Computed values

According to revTPSS, rhombohedral BiI3 (space group R-3) (remark: it relaxed far from the starting structure) has a lattice constant a of 7.751 Å and a c-axis lattice parameter of 26.176 Å. When it is measured, a = 7.525, c = 20.703 Å (trigonal layered).

According to PBE+D3, trigonal PtSe$_2$ (space group #164) has a lattice constant a of 3.772 Å and a c-axis lattice parameter of 4.826 Å. When it is measured, a = 3.73, c = 5.07 Å (CdI2 type, X-ray diffraction).